Simulation summary

clean Rh(111), surface Rh atom (bonded to 9 Rh, and to O of the adsorbate; 0.1 Å above the adsorbate-free surface's top heavy atom; one of 2 alike) beside intact adsorbed acetone, coverage 1.01 per nm²
functional: r2SCAN+rVV10
shortest bond length Rh-Rh: 2.64 Å
longest bond length Rh-Rh: 2.74 Å
bond length Rh-O (to the adsorbate): 2.14 Å